Simulation summary

We ran r2SCAN-D4//ωB97X-D3(BJ) on the NH2⁺ + As(NH2)2 + 2e⁻ fragmentation channel of gas-phase As(NH2)3 under electron impact (remark: not checked against measurements) and found that its thermochemical threshold energy at 0 K is 13.88 eV. We ran CCSD(T)//ωB97X-D3(BJ) on dissociative electron capture by gaseous (CF3)2CHOH to give CF3CH(O)CF3 + H⁻ (parent molecule: hexafluoroisopropanol) (remark: not checked against measurements) and found that its thermochemical threshold energy at 0 K is 3.99 eV. We ran B2GP-PLYP-D3(BJ)//ωB97X-D3(BJ) on the gas-phase dissociative electron attachment e⁻ + Zr(SiH3)(OMe)3 → Zr(SiH3)(OMe)2⁻ + OCH3 (remark: not checked against measurements; a ground state's spin is unsure) and found that its thermochemical threshold energy at 0 K is 4.71 eV. When the gas-phase dissociative ionization e⁻ + EtCHO → CH2CHO⁺ (rearranged) + CH3 + 2 e⁻ (parent molecule: propanal) is calculated with ωB97M-V//ωB97X-D3(BJ), the thermochemical threshold energy at 0 K is 12.58 eV. We ran r2SCAN-D4//ωB97X-D3(BJ) on the gas-phase reaction e + BF3 → BF2 + F⁺ + 2e (remark: not checked against measurements) and found that its thermochemical threshold energy at 0 K is 24.65 eV. We ran r2SCAN-D4//ωB97X-D3(BJ) on the gas-phase dissociative ionization e⁻ + SH(NMe2) → SH⁺ + NMe2 + 2 e⁻ (remark: not checked against measurements) and found that its thermochemical threshold energy at 0 K is 12.64 eV. When the gas-phase dissociative electron attachment e⁻ + TiCl3(NMe2) → TiCl2(NMe2) + Cl⁻ is calculated with PBE0-D3(BJ)//ωB97X-D3(BJ) (remark: not checked against measurements), the thermochemical threshold energy at 0 K is 0.55 eV. We ran ωB97M-V//ωB97X-D3(BJ) on the gas-phase dissociative electron attachment e⁻ + Ni(CNMe) → Ni + CNMe⁻ (as loosely held pieces) (CNMe: methyl isocyanide) (remark: not checked against measurements; unsure, as CCSD(T) disagrees; the double hybrid and the other functionals disagree) and found that its thermochemical threshold energy at 0 K is 1.46 eV. When the reaction SiOF(g) + e⁻ → SiO⁺(g) + F⁻(g) + e⁻ is calculated with ωB97M-V//ωB97X-D3(BJ) (remark: not checked against measurements), the thermochemical threshold energy at 0 K is 11.64 eV. We ran PBE0-D3(BJ)//ωB97X-D3(BJ) on the gas-phase ion-pair process e⁻ + HfCl3(OH) → HfCl3⁺ + OH⁻ + e⁻ (remark: not checked against measurements) and found that its thermochemical threshold energy at 0 K is 11.80 eV. When the gas-phase ion-pair formation e⁻ + P(OH) → P⁺ + OH⁻ + e⁻ is calculated with ωB97M-V//ωB97X-D3(BJ) (remark: not checked against measurements), the thermochemical threshold energy at 0 K is 12.37 eV. We ran CCSD(T)//ωB97X-D3(BJ) on the gas-phase electron-impact dissociative ionization e + ScCl2Br → ScCl2⁺ + Br + 2e (remark: not checked against measurements) and found that its thermochemical threshold energy at 0 K is 11.69 eV.